Computed values

Within r²SCAN+rVV10 on rev-vdW-DF2 geometries, an ordered monolayer of the silanetriol C6H8O3Si (O-H* + R-Si(OH)3 → O-Si(OH)2R* + H2O, R = phenyl) on α-cristobalite SiO2(101) with 4.9 single silanols per nm² (remark: this kind of calculation missed its lab check; the silanes aren't cross-linked; at one density or more, includes a rearrangement of the surface) is found to have a packing density with the lower energy per molecule (2.45 vs. 4.9) of 2.45 molecules/nm².
Within ωB97M-V//ωB97X-D3(BJ), the gas-phase dissociation Zr(MeCp)2 → Zr(MeCp) + MeCp (remark: not checked against measurements; a ground state's spin is unsure) is found to have a BDE(0 K) of 4.88 eV.
Within HSE06 on r²SCAN geometries, SnO2 (P42/mnm) at a substitutional Sb doping level of 8.6×10²⁰/cm³ (3.12% of Sn positions) (neutral dopants in a periodic supercell, undoped r2SCAN lattice parameters, without SOC) (remark: this method missed its lab check) is found to have an E_F relative to the VB edge of 3.779 eV, an energy upshift ΔE of the fundamental absorption edge of 1.118 eV, an optical m* for n-type carriers of 0.355 m0 and an unscreened Drude plasma energy of 1.83 eV.
gaseous Pd(allyl)⁻ (rearranged, anion of: (allyl)palladium) was studied in ωB97M-V//ωB97X-D3(BJ), where its spin multiplicity of the ground state equals 1.
(111) cleavage through a layer of substitutional Pb on Cu sites in Cu in Fm-3m, cubic (Γ_Pb = 4.52 nm⁻² (1 per 4 primitive 2D cells), cell charge q = 0, cleaved between atomic planes spaced by 2.06 Å) was studied in PBEsol on rescaled r²SCAN geometries (remark: the same calculation in r2SCAN missed its lab check), where its change in relaxed ideal work of fracture per Pb atom (energy at the new surface minus that in the bulk, negative if embrittling) equals -2.46 eV and its relaxed (W_sep − W_sep,pure)/W_sep,pure equals -54.6 %.
(O2)_i in amorphous In–Ga–Zn–O (In:Ga:Zn = 10:1:1) (E_F at the CBM, relative to O2 gas) was studied in HISS (remark: a learned potential made the glass; not checked against measurements, and a related check on crystals missed; without dispersion), where its standard deviation of the formation energy across sites adjacent to voids in charge state 0 equals 0.45 eV, its standard deviation of the formation energy across sites adjacent to voids in charge state -1 equals 0.22 eV and its standard deviation of the formation energy across sites adjacent to voids in charge state -2 equals 0.31 eV.
An O atom (bonded to 1 In and 3 Zn; 3.96 Å from the defect) at an O vacancy (charge +2; the missing O was bonded to 1 In and 3 Ga; nearest metals Ga at 2.2 Å, In at 2.3 Å, Ga at 2.5 Å, Ga at 2.6 Å and Ga at 3.0 Å) in amorphous In-Ga-Zn oxide (In:Ga:Zn = 1:3:2) was studied in LAK on r²SCAN geometries (remark: such values missed their lab check; a learned potential made the glass), where its ¹⁷O QCC (C_Q) equals 1.56 MHz.
monoclinic Hf0.5Zr0.5O2, space group P21/c, doped with lutetium (6.25% of cation sites) and containing 1.56% compensating oxygen vacancies (on a (001) polar-phase template at 0% epitaxial strain, in its own energetically favored orientation, one Hf15Zr15Lu2O63 quasirandom configuration) was studied in r²SCAN+rVV10 (remark: not checked against measurements), where its calculated bandgap (counting any defect levels) equals 3.9 eV.